Calculated properties

- eta-carbide-type Ti<sub>4</sub>Cu<sub>2</sub>O: r2SCAN B<sub>0</sub> 166 GPa
- iron(II) thiocyanate [C2/m]: r2SCAN+rVV10 B<sub>0</sub> 26 GPa
- Cu1 Mg1 O2 [C2/m]: r2SCAN B<sub>0</sub> 154 GPa
- dzharkenite (iron diselenide): r2SCAN+rVV10 B<sub>0</sub> 130 GPa; vs measured: FeSe2 (marcasite, Pnnm): bulk modulus = 114.1 GPa (single crystal, 298 K, third-order Birch-Murnaghan fit, K0' fixed at 4.6, single-crystal X-ray diffraction)